Computed values

formula & symmetry & case & method & remark & principal ⁷⁵As hyperfine value (smallest in size) [MHz] & principal ⁷⁵As hyperfine value (middle in size) [MHz] & principal ⁷⁵As hyperfine value (largest in size) [MHz] \\
\hline
zinc-blende GaAs & #216 & Na$_{\mathrm{Ga}}$ defect, charge -1, spin 1/2, about C3v symmetry, nucleus: As with 3 Ga at 2.44 Å and 1 Na at 2.68 Å, with the most spin & HSE & the isotropic part lacks core polarization; in a test radical the isotropic part was over 25% off the all-electron value & -125 & -125 & 467 \\